Computed values

[SevenNet-0 (machine-learned potential)] NaSrHfNbO6 (F-43m): ΔEf = -2.92 eV per atom
[r²SCAN] GdHfN2 (R-3m): ΔEf = -1.98 eV per atom